Simulation summary

We ran r2SCAN+rVV10 shifted to the HSE06 gap on PuHfBr6 in C2/m, #12 and found that its n(589 nm) at 54° from the a axis is 1.66, its principal index of refraction at λ = 589 nm with vibration direction 35° from c is 2.08 and its index of refraction for b-polarized light (589 nm) is 2.08.

When Rb2TiTeSe2 in C2/m, #12 is calculated with r2SCAN+rVV10, the V/N is 36.5 Å^3/atom.

We ran DFT-r2SCAN on Ni4Zn in R-3m, #166 and found that its formation enthalpy is -0.03 eV atom⁻¹.

When YCoIrB2 in I-4m2 is calculated with DFT-r2SCAN, the Fermi-level density of states is 0.29 per eV per atom.

We ran r2SCAN+rVV10 on KInGa2Br8 in P-3, #147 and found that its electron effective mass for density of states calculations is 0.45 m₀, its effective conduction band density of states (300 K) is 7.6e+18 cm^-3, its E_CB2 − E_CB1 is 0.69 eV, its mh is 1.7 m₀, its hole DOS mass mdh is 3.8 m₀ and its effective density of states at the valence band edge at room temperature is 1.9e+20 cm^-3.

When K2Ag4Se3 in C2/m, #12 is calculated with DFT-r2SCAN, the effective mass of holes in the b direction is 0.13 m₀, the hole eff. mass (2° from c) is 1.3 m₀ and the hole effective mass at 2° from the normal to the bc plane is 3.5 m₀.

We ran r2SCAN+U on Ba3Fe2Ta6O21 in C2/c and found that its splitting between the top valence band and the next same-spin band is 0.01 eV.

When Zr2Ru5ZnSi2 in P4/mbm, #127 is calculated with DFT-r2SCAN, the interband imaginary permittivity ε″ at 3 eV is 21 and the interband imaginary permittivity ε″ at 5 eV is 10.

We ran DFT-r2SCAN on BaSn3 in P63/mmc, #194 and found that its Fermi-level density of states is 0.40 per eV per atom.

We ran DFT-r2SCAN on InPO4 in I41/amd, #141 and found that its me* is 0.37 m₀.

We ran r2SCAN+U+rVV10 on TlNiSbCl6 in P312, #149 and found that its energy above the hull (EAH) is 65 meV/atom, its crystal density is 3.84 g/cm3 and its formation enthalpy with spin-orbit coupling is -0.975 eV atom⁻¹.

When AgInCr4S8 in F-43m is calculated with DFT-HSE06, the calculated smallest direct band-gap energy Eg,dir is 1.36 eV.

When Ca6Rh5O15 in R32, #155 is calculated with DFT-r2SCAN, the formation enthalpy is -1.97 eV atom⁻¹.

We ran DFT-r2SCAN on BaGa2Al2 in I4/mmm, #139 and found that its formation enthalpy is -0.44 eV atom⁻¹.

We ran r2SCAN+rVV10 on Rb3K3Te4S2 in P-62m, #189 and found that its K quadrupolar coupling constant CQ (absolute value) is 0.584 MHz, its position of the highest-frequency peak in the potassium NQR spectrum is 0.297 MHz, its EFG tensor eigenvalue Vzz for Te is 86.0 ×10²¹ V/m², its ηQ(Te) is 0.00, its EFG tensor eigenvalue Vzz for S is 28.9 ×10²¹ V/m² and its ηQ(S) is 0.00.

We ran r2SCAN+rVV10 on C12H38B4N2O6 in P-1, #2 and found that its C44 is 6.1 GPa, its C55 is 7.7 GPa, its C66 is 3.5 GPa, its C14 is -0.2 GPa, its C15 is -1.5 GPa and its C16 is -0.4 GPa.